First-principles data

Within HSE06, a (10-10)-oriented 6H-perovskite Ba3MgRu2O9 surface (terminated by Ba2O2 (out of Ba2Ru2O2), with 2 O, 2 Ru (out of Ba2Ru2O2) and 4 O beneath, from the bulk band edges) is found to have an ionization potential of 4.3 eV.
Within HSE06, a (001)-oriented tetragonal ordered Hg0.4Cd0.6Se0.2S0.8 surface (No. 119) (terminated by half a plane of Hg, with Se beneath, from the bulk band edges) is found to have an ionization potential of 5.8 eV.
The (0001) surface of Mg2Ga2Se5 (P-3m1) (ending in Se over Ga, from the bulk band edges) was studied in HSE06, where its ionization potential equals 5.5 eV.
a (01-12)-oriented rhombohedral Ba4TiRu3O12 surface (No. 166) (BaO2-terminated, with O beneath, from the bulk band edges) was studied in r2SCAN, where its ionization potential equals 3.9 eV.
a (210)-oriented cubic NH4BPO4F surface (No. 198) (terminated by half a plane of F, with HB2O beneath, from the bulk band edges) was studied in r2SCAN, where its ionization potential equals 7.6 eV.
a (110)-oriented monoclinic ordered CuGaTe1.5Se0.5 surface (No. 5) (Cu-terminated, with Te beneath, from the bulk band edges) was studied in r2SCAN+rVV10, where its ionization potential equals 4.8 eV.
A (110)-oriented surface of monoclinic indium orthoniobate (InNbO4) (No. 12) (O-terminated, with O and In beneath, from the bulk band edges) was studied in r2SCAN, where its ionization potential equals 7.3 eV.
Within r2SCAN, a (10-17)-oriented rhombohedral La2OSeF2 surface (No. 166) (F-terminated, with O beneath, from the bulk band edges) is found to have an ionization potential of 5.4 eV.
a (001)-oriented tetragonal Ba2SrIn2O6 surface (No. 139) (O-terminated, with Ba beneath, from the bulk band edges) was studied in HSE06, where its ionization potential equals 4.7 eV.
a (010)-oriented monoclinic ordered PbZr0.75Ti0.25O3 surface (No. 8) (terminated by half a plane of Pb2Zr2O2, with O beneath, from the bulk band edges) was studied in r2SCAN, where its ionization potential equals 5.1 eV.
a (11-20)-oriented rhombohedral CdGaAsS surface (No. 160) (CdGaAsS-terminated, with CdGaAsS beneath, from the bulk band edges) was studied in HSE06, where its ionization potential equals 5.7 eV.
a (101)-oriented stannite-type Cu2CdSiTe4 surface (terminated by half a plane of Cd, with Te beneath, from the bulk band edges) was studied in HSE06, where its ionization potential equals 5.2 eV.